First-principles data

crystal & symmetry & system & theory & result \\
\hline
Pb2BeSSe2 & #107 & - & PBEsol & average DOS within approximately ±0.2 eV of the Fermi level 0.113 states/eV per atom \\
TiNbPd8 & P4/m & - & HISS & average DOS within approximately ±0.2 eV of the Fermi level 0.594 states/eV per atom \\
TiRh5Ni2 & #139 & - & PBEsol & average DOS within approximately ±0.2 eV of the Fermi level 1.302 states/eV per atom \\
A15 Zr3Au & - & - & OFR2 & average DOS within approximately ±0.2 eV of the Fermi level 1.046 states/eV per atom \\
CoB & I41/amd & +1% biaxial strain in the (001) plane & HSE06 & average DOS within approximately ±0.2 eV of the Fermi level 0.258 states/eV per atom; strain energy per atom 2.825 meV atom⁻¹; average in-plane stress (tensile positive) 5.942 GPa \\
Y6Ga2N & #225 & - & r2SCAN & average DOS within approximately ±0.2 eV of the Fermi level 0.743 states/eV per atom; arithmetic mean of the Voigt and Reuss shear moduli 43.27 GPa; Young's modulus (Voigt–Reuss–Hill average) 106.3 GPa; elastic constant C11 115.2 GPa; elastic constant C12 40.18 GPa; elastic constant C44 47.61 GPa \\
HfTi3Si2Ge2 & Pm & +1.5% uniaxial strain along [001] & r2SCAN & average DOS within approximately ±0.2 eV of the Fermi level 0.297 states/eV per atom; strain energy per atom 1.757 meV atom⁻¹; σ_uniaxial (tensile > 0) 2.383 GPa \\
Ta5Mn & Cmmm & -3% biaxial strain in the (001) plane & PBEsol & average DOS within approximately ±0.2 eV of the Fermi level 0.972 states/eV per atom; strain energy per atom 30.01 meV atom⁻¹; average in-plane stress (tensile positive) -10.20 GPa \\